{"compound": "ZrO2:(Sc,F) in the polar Pca2₁ phase, 12.5% cation-site Sc and 6.25% anion-site F", "system": "σ = 0, Zr28Sc4O60F4 SQS (one configuration), monodomain, direction 1 = longest axis, direction 3 = +P defined from the fluorite structure", "method": "HSE", "remark": "not checked against measurements", "piezoelectric constant e33 [C/m²]": -1.13, "piezoelectric constant e31 [C/m²]": -1.84, "piezoelectric constant e32 [C/m²]": -1.62, "piezoelectric constant e15 [C/m²]": -0.37, "piezoelectric constant e24 [C/m²]": 0.50}
{"compound": "gas-phase reaction CH3NNH → CH3NN + H", "method": "r2SCAN+rVV10//PBE0-D3(BJ)", "remark": "not checked against measurements", "reaction enthalpy at 298 K [kJ/mol]": 256.1}
{"compound": "zinc-blende gallium(III) arsenide", "system": "nearest-neighbor Vac_Ga–H_i pair, charge 0, spin 1, about Cs symmetry, nucleus: As with 4 Ga at 2.45 to 2.48 Å, 4.08 Å from the atom with the most spin, mean of 2 alike", "method": "HSE", "remark": "the ground state is unsure", "quadrupole coupling eQVzz/h of ⁷⁵As [MHz]": 16.3, "field-gradient asymmetry η": 0.45, "net spin on the atom (in its Voronoi cell) [electrons]": 0.045, "net s spin on the atom (in its PAW sphere) [electrons]": 0.002, "net p spin on the atom (in its PAW sphere) [electrons]": 0.025}
{"compound": "a C dangling bond (backed by three Si) near the interface of SiO2 on the polar faces of 4H-SiC", "system": "0.8 Å into the 4H-SiC from interface 2, the C face, (000-1), of 4H-SiC against SiO2, total charge 0, reaction: C-H + H′2 → C-H′ + HH′", "method": "HISS", "remark": "one path at one site in one model; the same calculation in HSE06 missed its lab check", "energy of the initial state relative to the neutral passivated site alone and H2 in the gas [eV]": 0.08, "energy of the transition state relative to the neutral passivated site alone and H2 in the gas [eV]": 3.91, "energy of the final state relative to the neutral passivated site alone and H2 in the gas [eV]": 0.08}
{"compound": "t-Hf0.5Zr0.5O2 (space group P42/nmc) co-doped with 12.5% La and 6.25% Si on cation sites plus 3.12% compensating V_O per O site", "system": "0 GPa, Hf13Zr13La4Si2O62 quasirandom supercell, single configuration", "method": "r²SCAN", "remark": "not checked against measurements; the tetragonal cell is distorted, and is tetragonal only on average", "shortest edge of the pseudocubic cell [Å]": 5.150, "middle edge of the pseudocubic cell [Å]": 5.205, "longest edge of the pseudocubic cell [Å]": 5.206}
{"compound": "Cu(dmap)2 adsorbed on Al-terminated θ-CuAl2(001) precovered with 21.9 Cu per nm²", "system": "1.83 nm² cell, dmap: 1-dimethylamino-2-propoxide", "method": "rev-vdW-DF2", "remark": "the surface itself rearranges; a bond is so stretched that an adsorbate may be little more than its pieces; the layer has a lower arrangement that the search missed; the layer is metastable", "net Bader charge on the adsorbate [e]": -0.74, "work function change on adsorption [eV]": -1.23, "highest harmonic wavenumber of the adsorbate [cm-1]": 3061}
{"compound": "model of the native oxide film on cobalt, wurtzite CoO(0001) with bridging OH at a surface density of 5.7 nm⁻²", "system": "tetrakis(ethylmethylamido)hafnium adsorbed, 1.40 nm² of surface per supercell", "method": "rev-vdW-DF2//r2SCAN+rVV10", "remark": "not checked against measurements; includes a rearrangement of the surface; this method nearly closes the oxide's gap", "molecular adsorption energy (negative if bound) [eV]": -1.87}
{"compound": "am-HfO2 with 6.7 F per nm² of surface", "system": "reaction Hf* + F* + SiI4(g) → HfI* + SiFI3(g) at a top Hf atom (originally bonded to 5 F and 1 O), periodic surface cell, 1.19 nm² in area", "method": "rev-vdW-DF2//r2SCAN+rVV10", "remark": "not checked against measurements; one patch of a glass that a learned potential made; the surface is metastable, as it has a lower form", "reaction energy of the ligand's uptake [eV]": -0.17}
{"compound": "CoSi2(111) (bare, Si-Co-Si termination)", "system": "surface Co atom (bonded to 7 Si, and to Si of the adsorbate; 0.6 Å below the adsorbate-free surface's top heavy atom) beside intact adsorbed Si(OEt)4, surface concentration Γ = 0.91 nm⁻²", "method": "PBEsol ΔSCF on r2SCAN+rVV10 geometries", "remark": "its lab check passed, but had no case like this", "core-level Co 2p3/2 binding-energy shift (relative to the substrate's own line) [eV]": 0.29}
{"compound": "reaction Ni(Me-amd)* → Ni(CH3NC(CH2)NCH3)* + H* on Si-terminated NiSi2(111)", "system": "Me-amd: N,N'-dimethylacetamidinate", "method": "RPBE//rev-vdW-DF2", "activation barrier from the adsorbed reactant [eV]": 1.75}
{"compound": "H-terminated Si(110) (apart from the reaction site)", "system": "band of the rock of SiH2 bonded to Cl and Si (mixed with the motion of the slab's own bonds; Si-Cl stretch of Cl bonded to Si; one mode per cell) at the reacting site after the step SiH2Cl2(g) → SiH2Cl* + Cl* (at two bonded surface atoms (bare Si and bare Si)), computational cell 1.3 nm² in area", "method": "r2SCAN+rVV10", "remark": "the product may have lower forms", "share of the named motion in the band [%]": 27}
{"compound": "amorphous SiO2 with 4.1 OH per nm²", "system": "N atom (in a molecule with no bond to the surface; bonded to 2 C and Sn; one of 3 alike) of intact adsorbed Sn(NMe2)4, coverage 0.69 per nm²", "method": "r2SCAN ΔSCF on r2SCAN+rVV10 geometries", "remark": "not checked against measurements; one small patch, and a learned potential made the glass; the surface is metastable, as it has a lower form; at best metastable, as a reacted form is lower", "core-level N 1s binding-energy shift (relative to N bonded to 2 C and Sn in gaseous Sn(NMe2)4) [eV]": 0.70, "initial-state part of the N 1s shift (relative to N bonded to 2 C and Sn in gaseous Sn(NMe2)4) [eV]": 1.23, "final-state (screening) part of the N 1s shift (relative to N bonded to 2 C and Sn in gaseous Sn(NMe2)4) [eV]": -0.53}
{"compound": "F-doped amorphous Ga-Zn-O (one F_O, Ga:Zn = 1:5)", "system": "O site, original bond lengths 1.82 Å (Ga) and 1.96, 2.02, 2.38 Å (Zn)", "method": "DD-PBE0", "remark": "a learned potential made the glass; not checked against measurements; one site in one model", "transition level below conduction band (+1/-1) [eV]": 0.18}
{"compound": "a-In–Ga–Zn–O with cation ratio In:Ga:Zn = 2:1:2", "system": "O atom (bonded to 2 In and 1 Ga; to 3 In and 1 Ga without the defect; 2.84 Å from the defect) at an O vacancy holding one H (charge +1; as H on metal; the missing O was bonded to 1 In, 1 Ga and 1 Zn; nearest metals Ga at 1.8 Å, Zn at 1.9 Å, In at 2.2 Å, In at 3.5 Å and Ga at 3.5 Å)", "method": "HSE06 on r2SCAN geometries", "remark": "such values missed their lab check; a learned potential made the glass", "quadrupole coupling C_Q of ¹⁷O [MHz]": 3.48}
{"compound": "amorphous In-Ga-Zn oxide (In:Ga:Zn = 4:2:3)", "system": "O atom (of a hydroxyl; neighbours In at 2.08 Å (which has 6 O), In at 2.20 Å (5 O); H at 0.971 Å; 0.97 Å from the defect) at interstitial H (charge +1; as a hydroxyl; nearest metals Ga at 2.4 Å, Zn at 2.5 Å, In at 2.5 Å, Zn at 2.7 Å and In at 2.7 Å)", "method": "LAK with a full core hole on r2SCAN geometries", "remark": "such values missed their lab check; a learned potential made the glass", "shift of the onset of the O K-edge absorption (relative to the same atom without the defect) [eV]": 2.15, "shift of the centroid of the O K-edge absorption (relative to the same atom without the defect) [eV]": 0.90}
{"compound": "bare Co(0001) with adsorbed AlMe2Cl", "system": "coverage 1.19 per nm², reacted: split into AlCH3 (on Co), CH3 (on Co) and Cl (on Co), 1 Al-C and 1 Al-Cl bonds opened", "method": "vdW-DF2", "remark": "the same calculation in r2SCAN+rVV10 missed its lab check; counts from the monomer, though the vapour can be largely dimers; other products may be lower", "reactive adsorption energy from the gas (negative if exothermic) [eV]": -0.57}
{"compound": "gaseous PCl", "system": "name: phosphorus monochloride", "method": "ωB97M-V//ωB97X-D3(BJ)", "change in the cation's energy on relaxing from the neutral's geometry [eV]": -0.16, "change in the anion's energy on relaxing from the neutral's geometry [eV]": -0.15}
{"compound": "amorphous Ga-Zn oxide (Ga:Zn = 5:1)", "system": "O atom (bonded to 2 Ga and 1 Zn; 3.95 Å from the defect) at interstitial H (charge +1; as a hydroxyl; nearest metals Ga at 2.5 Å, Ga at 2.5 Å, Zn at 2.5 Å, Zn at 2.5 Å and Ga at 2.6 Å)", "method": "r²SCAN", "remark": "not checked against measurements; a learned potential made the glass; includes a lasting rearrangement of the glass; without the cell's charged background, about 0.2 eV higher per unit of positive charge; with the core hole its sign may differ", "initial-state O 1s binding-energy shift (relative to its element's mean in the defect-free film) [eV]": 0.05, "initial-state O 1s binding-energy shift (relative to the same atom without the defect) [eV]": -0.14}
{"compound": "RhO(CH2CHCHCH2) adsorbed on Rh(111)", "method": "rev-vdW-DF2", "remark": "this method missed its lab check", "formation energy (against Rh(s), CH4(g), H2O(g) and H2(g)) [eV]": 4.25}
{"compound": "CuAu-I ordered In0.5Ga0.5As", "space_group": "P-4m2", "system": "Zr_Ga defect, In and Ga in alternate (001) planes (the real alloy is mostly random), charge +1, atom: Ga with 4 As at 2.45 to 2.49 Å, 4.2 Å from the defect", "method": "r2SCAN ΔSCF", "remark": "such values missed their lab check, which had only other elements; one k-point can split like atoms by about 0.3 eV", "core-level Ga 2p binding-energy shift (relative to the perfect crystal) [eV]": 0.23, "initial-state part of the Ga 2p shift (relative to the perfect crystal) [eV]": 0.24, "final-state (screening) part of the Ga 2p shift (relative to the perfect crystal) [eV]": -0.01}
{"compound": "indium interstitial in amorphous SiOCN with 11% hydrogen", "system": "defect charge +3, E_F at mid-gap, mean over cells (lowest-energy site in each)", "method": "DD-PBE0 on r2SCAN geometries", "remark": "not checked against measurements; the glass is a bond-switching model; the glass settled further in some cells", "solution energy (against a free In atom) [eV]": 3.90}
{"compound": "the reaction Ru(PF3)5(g) + 5/3 O3(g) → Ru(s) + 5 POF3(g)", "method": "rev-vdW-DF2", "remark": "this method missed its lab check, putting depositions too far uphill", "electronic reaction energy [eV]": -13.74, "reaction free energy with each gas at 1 bar (200 °C) [eV]": -15.21, "reaction free energy with each gas at 1 bar (300 °C) [eV]": -15.51, "reaction free energy with each gas at 1 bar (400 °C) [eV]": -15.80}
{"compound": "selenium–tungsten neutral-atom pair in isolation", "system": "collision: head-on, energy: CM frame, electronic state: lowest found", "method": "scalar-relativistic PBE0", "remark": "not checked against measurements; lacks spin-orbit coupling, which matters here", "distance of closest approach (at 1 eV) [Å]": 1.778, "distance of closest approach (at 3 eV) [Å]": 1.720, "distance of closest approach (at 10 eV) [Å]": 1.593, "distance of closest approach (at 30 eV) [Å]": 1.407, "distance of closest approach (at 100 eV) [Å]": 1.150, "distance of closest approach (at 300 eV) [Å]": 0.908}
{"compound": "aqueous oxidation of the Si-H bond of SiH(SiH3)2-H (a cluster model of silicon) by H2O2 with HCl", "system": "3 additional explicit water molecules, 1 M preassociated etchant, single-step oxidation", "method": "ωB97M-V/SMD//B3LYP-D4", "remark": "this method missed its lab check", "electronic energy of the reactant complex relative to the separated reactants [kJ/mol]": -15.9, "electronic energy of the product complex relative to the separated reactants [kJ/mol]": -456.6}
{"compound": "SiI2N(C(CH3)(NCH3))(CH3)* → Me-amd* + SiI2* on the Ru/Si-terminated (110) surface of CsCl-type RuSi", "system": "Me-amd: N,N'-dimethylacetamidinate", "method": "r2SCAN+rVV10//rev-vdW-DF2", "remark": "the same calculation in rev-vdW-DF2 missed its lab check; further bonds break past the saddle", "activation barrier from the adsorbed reactant [eV]": 0.56}
{"compound": "amorphous In-Ga-Zn oxide (In:Ga:Zn = 2:2:1)", "system": "O atom (bonded to 2 In and 1 Ga; 3.72 Å from the defect) at interstitial H (charge -1; as a hydroxyl; nearest metals In at 2.6 Å, In at 2.6 Å, In at 2.7 Å, Ga at 2.8 Å and In at 2.8 Å)", "method": "r²SCAN", "remark": "such values missed their lab check; a learned potential made the glass; it may ionize in a larger cell; metals trap two of the electrons, and in HSE06 such forms are almost never as stable as charge +1", "quadrupole coupling C_Q of ¹⁷O [MHz]": 4.24, "field-gradient asymmetry η": 0.20}
{"compound": "a (100) superlattice of rutile TiO2 and ZrO2", "system": "1 and 3 cation planes in turn, stress-free, space group P2, the ideal rutile cell's axes", "method": "PBEsol on r2SCAN+rVV10 geometries", "remark": "not checked against measurements", "mean Born effective charge of O along a [e]": -2.82, "mean Born effective charge of O along b [e]": -2.83, "mean Born effective charge of O along c [e]": -3.10}
{"compound": "Ru_i in amorphous La2O3", "system": "charge q = +2, average of all cells", "method": "r2SCAN+rVV10 on r2SCAN geometries", "remark": "not checked against measurements; a learned potential made the glass; a lower path may be missing; a saddle is unconfirmed; may be too low, as a lower state was found", "barrier to migrate 10 Å from its lowest site [eV]": 5.43}
{"compound": "tetragonal (P42/nmc) HfO2 with Zr on 50% of the cation sites, the dopants occupying adjacent cation planes in turn, normal to the b axis of the polar phase", "system": "no external stress, supercell composition Hf16Zr16O64", "method": "GGA-PBEsol", "remark": "not checked against measurements", "mean optical permittivity": 5.38}
{"compound": "a-Al2O3 with an OH site density of 7.2 sites/nm²", "system": "H2 adsorbed on a full inhibitor layer of ethanol (bound by EtOH + OH* → C2H5O* + H2O; 5.4 per nm²), surface cell area 1.11 nm², p = 10 Pa", "method": "transition-state theory on r2SCAN+rVV10", "remark": "this method missed its lab check on layers' densities and losses; one patch of a glass that a learned potential made; the reference surface relaxed to a lower form; the slab has a lower form", "log10 of the equilibrium fractional coverage by the intact molecule, ignoring reactions (250 °C)": -9.0}
{"compound": "gas-phase dissociation Mo(NMe2)4⁺ → Mo(NMe2)3 + NMe2⁺", "method": "ωB97M-V//ωB97X-D3(BJ)", "remark": "not checked against measurements; a ground state's spin is unsure; the ion is taken intact, though it has a lower isomer", "dissociation energy at 0 K [eV]": 6.43}
{"compound": "gaseous AlH2(NMe3)", "system": "name: dihydrido(trimethylamine)aluminium", "method": "PBE0-D3(BJ)//ωB97X-D3(BJ)", "remark": "not checked against measurements", "vertical ionization energy [eV]": 6.20, "adiabatic ionization energy [eV]": 5.32, "adiabatic electron affinity [eV]": 0.18, "anion vertical detachment energy [eV]": 0.54}